First-principles data

Calculations on a two-dimensional crystal of monoclinic Hf$_2$Sn$_2$PtSe$_{10}$ (Cm) (2 layers thick) with rev-vdW-DF2 yield an E$_{vac}$ − E$_{VBM}$ of 5.9 eV.

Calculations on the (010) face of monoclinic Al$_3$B$_2$P$_4$As (Cm) (film thickness 7.1 Å) with HSE06 hybrid DFT yield an E$_{vac}$ − E$_{VBM}$ of 5.9 eV.

Calculations on the (100) surface of In2Ga2AlN5 (C2) (3.7 Å film) with MS1 yield an E$_{vac}$ − E$_{VBM}$ of 5.2 eV.

Calculations on a two-dimensional crystal of monoclinic ordered Hf$_{0.6}$Zr$_{0.4}$Se$_2$ (C2/m) (number of layers: 1) with rVV10 yield an E$_{vac}$ − E$_{VBM}$ of 5.7 eV.

Calculations on a two-dimensional crystal of triclinic InClBr$_2$ (P1) (number of layers: 1) with r2SCAN+rVV10 yield an E$_{vac}$ − E$_{VBM}$ of 7.8 eV.

Calculations on the (100) face of orthorhombic CsCNSe (Pnma) (film thickness 4.0 Å) with SCAN+rVV10 yield an E$_{vac}$ − E$_{VBM}$ of 5.8 eV.

With r2SCAN+SOC, we obtain for the (100) surface of Ga2AlN2P (Imm2) (8.5 Å film) an E$_{vac}$ − E$_{VBM}$ of 5.6 eV.

Calculations on a (100) film of InAl2P2As (about 8 Å thick (on the ordered crystal's own axes), with N for the outermost As) with DFT (PBEsol) yield an E$_{vac}$ − E$_{VBM}$ of 5.2 eV.

Calculations on a two-dimensional crystal of rhombohedral Cu$_2$SnBr$_6$ (R-3) (3 layers thick) with HSE06+D3 yield an E$_{vac}$ − E$_{VBM}$ of 6.8 eV.

Calculations on a two-dimensional crystal of monoclinic Bi$_2$SSeI$_2$ (Pm) (2 layers thick) with HSEsol (remark: doubtful) yield an E$_{vac}$ − E$_{VBM}$ of 6.5 eV.

Calculations on the (10-10) surface of Ga3Al2SbN3As3 (P31m) (15.4 Å film) with DFT-LDA yield an E$_{vac}$ − E$_{VBM}$ of 4.6 eV.

Calculations on the (110) face of cubic lead(IV) sulfide (PbS$_2$) (Pa-3) (film thickness 9.7 Å) with HSE06 hybrid DFT yield an E$_{vac}$ − E$_{VBM}$ of 5.0 eV.